Ge3AsP2 (C2/m) by r2SCAN+rVV10 -> G 26.2 GPa, Young's modulus E 62.5 GPa, Poisson ratio (ν) 0.19, D_calc 4.41 g/cc, bulk modulus −V(∂P/∂V) 21.4 GPa, universal anisotropy 4.8
Nb₃N₂ (#167) by r2SCAN meta-GGA -> ε′(633 nm) 1.6, ε2 at 633 nm 25